Simulation summary

At the MS-B86bl level, Ga4NP2As in I-42m shows a volume of 18.5 Å3/atom. According to TM, CrB-type NiB (uniaxial strain ε = -3% along [010]) has a DOS within ~0.2 eV of E$_F$ of 0.288 states/eV per atom, a mean magnitude of the group velocity on the Fermi surface of 4.458 10⁵ m/s, a strain energy E$_s$ of 9.669 meV atom⁻¹ and a uniaxial normal stress (compression negative) of -13.42 GPa. According to DFT (PBEsol), KHIBr in No. 186 has an effective mass of electrons of 0.41 m_0. At the HSE06 hybrid DFT level, In$_3$NSb$_2$ in No. 156 shows a formation energy from the elements of 0.25 eV atom⁻¹. According to DFT (PBEsol), TiMnRhGe in F-43m (-1.6% biaxial strain in the (001) plane) has a strain energy E$_s$ of 8.993 meV atom⁻¹ and an average in-plane stress (σ$_{xx}$ + σ$_{yy}$)/2 (tensile > 0) of -6.681 GPa. At the DFT (PBEsol) level, NaSbSSe in R3m (remark: doubtful) shows a mean clamped-ion dielectric constant of 11.00 and a long-wavelength index of refraction (isotropic average) of 3.316. According to r2SCAN meta-GGA, Li3Zn in Fm-3m (remark: doubtful: two programs disagree under PBEsol) has an intrinsic resistivity at 300 K of 20.4 μΩ·cm. According to r²SCAN+rVV10, PdTeO$_3$ in No. 11 ((001)-plane biaxial strain: +0.5%) has a volume of 15.2 Å3/atom.